At the DFT-PBEsol level, Ni3CuAl2 (P3m1) shows a single-crystal elastic constant C13 of 99.90 GPa, a single-crystal elastic constant C33 of 290.0 GPa, a single-crystal elastic constant C44 of 51.79 GPa, a highest spin moment of any atom of 0.213 μ_B, a Voigt-Reuss-Hill Poisson ratio ν_VRH of 0.335 and a vL (polycrystal) of 5.788 km/s. According to DFT-PBEsol, Ba2SrAg (P4mm) has a single-crystal elastic constant C13 of 8.46 GPa, a single-crystal elastic constant C33 of 27.57 GPa, a single-crystal elastic constant C44 of 9.51 GPa, an unscreened plasma energy averaged over polarisation directions of 2.575 eV, an ab-plane unscreened plasma frequency of 2.573 eV and a c-axis Drude plasma frequency of 2.578 eV.